SrGaPO (P63mc) was studied in DFT (r2SCAN), where its valence-band separation Ev1 − Ev2 equals 0.00 eV. CaSi6N8 (Imm2) was studied in DFT (r2SCAN), where its valence-band separation Ev1 − Ev2 equals 0.42 eV.